crystal & space group & system & method & result \\
\hline
FRuSe & P3m1 & - & r2SCAN+rVV10 & density of states within about 0.2 eV of the Fermi level 0.517 states/eV per atom; mean Fermi velocity 2.374 10⁵ m/s; spin polarisation near the Fermi level -99.95 %; largest spin moment on one atom 0.928 μB \\
Cu4NbRh & F-43m & P = 3 GPa & HSE12 & density of states within about 0.2 eV of the Fermi level 0.098 states/eV per atom \\